Calculated properties

With r2SCAN meta-GGA, we obtain for monoclinic Cu1 Pd1 Sb4 (space group P21/c) a DOS at E_F of 0.48 per eV per atom. With r2SCAN meta-GGA, we obtain for rhombohedral Ni1 Rh3 Y2 (space group R-3m) a DOS at E_F of 0.65 per eV per atom. With r2SCAN meta-GGA, we obtain for VFeNiAl (space group F-43m) a DOS at E_F of 0.19 per eV per atom. With r2SCAN meta-GGA, we obtain for cubic Ga6 Ir7 Zr4 (space group Im-3m) a DOS at E_F of 0.81 per eV per atom.